crystal, symmetry, system, theory, remark, result
Nb3Al2C, "P4132, No. 213", "Pb substitutional on Nb, 1 out of 24", r2SCAN+rVV10, doubtful: it includes the strain energy of another functional's geometry, energy of substitution 4.62 eV
Cu6ZnGa, "P-6m2, No. 187", -, mBEEF, -, density of electronic states g(E) within roughly 0.4 eV on either side of the Fermi level 0.280 states/eV per atom
scandium(III) telluride (Sc2Te3), "R-3, No. 148", -, r²SCAN, -, ΔE_f -1.46 eV/atom
NaCu4SeS3, P3m1, -, PET-OMat-S (machine-learned potential), doubtful: the cell and its end members may not have kept one structure, NaCu4S4–NaCu4Se4 mixing energy (P-3m1 endmembers as reference) -6.253 meV/atom